Simulation summary

## In₄AlP₄Sb (No. 8), neutral interstitial Al (Alᵢ), 30-atom host supercell
hybrid DFT (HSE06) results
computed largest gap near E_F: 0.346 eV
computed HOMO-LUMO gap: 0.000 eV

## BaLaAuTe₃ (No. 11)
r2SCANh results
computed largest gap near E_F: 1.188 eV
computed HOMO-LUMO gap: 1.188 eV

## Cd7Se3Te4 (P1), Br substituting for Te (site 2 of 4), 1 in 8
hybrid DFT (HSE06) results
computed largest gap near E_F: 1.151 eV
computed HOMO-LUMO gap: 0.000 eV

## CaGa₂As₂O₇ (No. 155)
DFT (LDA) results
computed largest gap near E_F: 3.779 eV
computed HOMO-LUMO gap: 3.779 eV

## HgZn₃Se₃Te (No. 6), S substitutional on Se (S_Se) (next to 1 Hg and 3 Zn), doped with 16.7% sulfur
M06-2X results
computed largest gap near E_F: 3.680 eV
computed HOMO-LUMO gap: 3.680 eV

## BaCu₂O₂ (No. 141), Ni substitutional on Cu (Ni_Cu), 1 of 12 replaced
hybrid DFT (HSE06) results
computed largest gap near E_F: 2.436 eV
computed HOMO-LUMO gap: 2.436 eV
total spin magnetic moment of the cell: 1 Bohr magnetons
largest atomic spin magnetic moment: 0.985 Bohr magnetons

## SnGe₄SiN₈ (No. 82)
r2SCAN0 results
computed largest gap near E_F: 4.475 eV
computed HOMO-LUMO gap: 4.475 eV

## MgZn₂Te₃ (No. 36)
DD-r2SCANH results
computed largest gap near E_F: 2.691 eV
computed HOMO-LUMO gap: 2.691 eV

## Sc₅AlN₆ (No. 47), neutral vacant Sc site (Va_Sc) (site 1 of 3), 48-atom host supercell
HISS results
remark: doubtful: the moment doesn't fit the electron count, so bands are partly filled on this k-mesh
computed largest gap near E_F: 1.266 eV
computed HOMO-LUMO gap: 0.000 eV
total spin magnetic moment of the cell: 2.25 Bohr magnetons
largest atomic spin magnetic moment: 0.361 Bohr magnetons

## Mg₃Nb₆O₁₁ (No. 164), Cr substitutional on Mg (Cr_Mg) (6-fold site), 1 of 6 replaced
hybrid DFT (HSE06) results
computed largest gap near E_F: 0.631 eV
computed HOMO-LUMO gap: 0.000 eV
largest atomic spin magnetic moment: 2.803 Bohr magnetons

## InAlSe₃ (No. 9), Ti substitutional on In (Ti_In), 1 of 6 replaced
DD-r2SCANH results
remark: doubtful
computed largest gap near E_F: 2.192 eV

## NiRe₂O₈ (nickel perrhenate) (No. 164), neutral vacant Re site (Va_Re), 33-atom host supercell
rVV10 results
remark: doubtful
computed largest gap near E_F: 0.743 eV